Simulation summary

When a recoiling W atom in WSe2 (2H polytype, bonded to 6 Se, 150-atom cell at 0 K, at r2SCAN+rVV10's lattice, kicked along [1 -0.71 -0.29 -0.73], 24° from pointing at a bonded neighbour, on a line that passes 1.0 Å from the Se atom 2.3 Å ahead) is calculated with r²SCAN molecular dynamics (remark: not checked against measurements; from the kinematics of one head-on collision with a free atom), the minimum xenon ion kinetic energy to reach the recoil threshold for any stable defect is 26.7 eV and the minimum incident electron energy to transfer the threshold displacement energy (any surviving defect) is 1070 keV. When a recoiling F atom in AlF3 (α-AlF3 structure, bonded to 2 Al, 176-atom cell at 0 K, kicked about 3° off the line of one of its bonds, towards that neighbour, 3° from pointing at a bonded neighbour, 124° from the c axis, on a line that passes 0.1 Å from the Al atom 1.8 Å ahead) is calculated with r²SCAN molecular dynamics (remark: not checked against measurements; the pseudopotentials are a few % off in the closest collision; from the kinematics of one head-on collision with a free atom), the minimum xenon ion kinetic energy to reach the recoil threshold for any stable defect is 122 eV and the minimum incident electron energy to transfer the threshold displacement energy (any surviving defect) is 348 keV. We ran r²SCAN molecular dynamics on the O PKA in indium gallium zinc oxide (layered, Ga/Zn-ordered structure, axes b < a < c, bonded to 2 Ga and 2 Zn, 182-atom cell at 0 K, kicked along [0.54 1 0.46], 52° from pointing at a bonded neighbour, on a line that passes 1.1 Å from the In atom 4.6 Å ahead) (remark: this method missed its lab check in oxides; may be off, as a trajectory didn't conserve energy well; may depend on the k-points and the cell's size; from the kinematics of one head-on collision with a free atom) and found that its minimum xenon ion kinetic energy to reach the recoil threshold for any stable defect is 35.4 eV and its minimum incident electron energy to transfer the threshold displacement energy (any surviving defect) is 91.7 keV. When the Al PKA in aluminium arsenide (F-43m) (bonded to 4 As, 144-atom cell at 0 K, kicked about 3° off [111], 3° from pointing at a bonded neighbour, on a line that passes 0.1 Å from the As atom 2.5 Å ahead) is calculated with r²SCAN molecular dynamics (remark: not checked against measurements; from the kinematics of one head-on collision with a free atom), the minimum xenon ion kinetic energy to reach the recoil threshold for any stable defect is 41.9 eV and the minimum incident electron energy to transfer the threshold displacement energy (any surviving defect) is 237 keV. We ran r²SCAN molecular dynamics on a recoiling S atom in MoS2 (2H polytype, bonded to 3 Mo, 150-atom cell at 0 K, at r2SCAN+rVV10's lattice, kicked along [0.8 -1 0.2 -0.14], 60° from pointing at a bonded neighbour, on a line that passes 1.4 Å from the S atom 2.8 Å ahead) (remark: not checked against measurements; from the kinematics of one head-on collision with a free atom) and found that its minimum xenon ion kinetic energy to reach the recoil threshold for any stable defect is 19.8 eV and its minimum incident electron energy to transfer the threshold displacement energy (any surviving defect) is 158 keV. We ran r²SCAN molecular dynamics on the Te PKA in antimony tritelluride (tetradymite structure, bonded to 6 Sb, 140-atom cell at 0 K, at r2SCAN+rVV10's lattice, kicked about 3° off the line of one of its bonds, towards that neighbour, 3° from pointing at a bonded neighbour, 132° from the c axis, on a line that passes 0.2 Å from the Sb atom 3.2 Å ahead) (remark: not checked against measurements; from the kinematics of one head-on collision with a free atom) and found that its minimum xenon ion kinetic energy to reach the recoil threshold for any stable defect is 8.69 eV and its minimum incident electron energy to transfer the threshold displacement energy (any surviving defect) is 371 keV.